Hf(N(CH3)2)N adsorbed on Hf/N-terminated HfN(100) was studied in RPBE//rev-vdW-DF2 (remark: the same calculation in rev-vdW-DF2 missed its lab check; the program warned about an electronic state), where its formation energy relative to Hf(s), CH4(g), NH3(g) and H2(g) equals 1.97 eV. Within optB88-vdW//rev-vdW-DF2, C2H5_ads on rhodium (111) (remark: the same calculation in rev-vdW-DF2 missed its lab check) is found to have a ΔEf [CH4(g)/H2(g) reference] of 0.91 eV.